Task: estimate the r2SCAN+rVV10 result for a shorted capacitor of polar (Pca21) Hf0.5Zr0.5O2 (001) between VN(110) electrodes (8 cation planes thick, ordered alloy, rock-salt VN strained to fit the film, single domain, polarization counted from cubic fluorite, at the interface that the polarization points toward) (remark: not checked against measurements; the electrode is strained by up to 6.4%; an electrode reconstructed; an interface reacted; the film reconstructed here).
Answer: areal density of contacts from the film's Zr to the electrode's N 8.8 per nm², shortest length of contacts from the film's Zr to the electrode's N 2.16 Å, mean length of contacts from the film's Zr to the electrode's N 2.45 Å, areal density of contacts from the film's Zr to the electrode's V 18.9 per nm², shortest length of contacts from the film's Zr to the electrode's V 2.72 Å and mean length of contacts from the film's Zr to the electrode's V 3.34 Å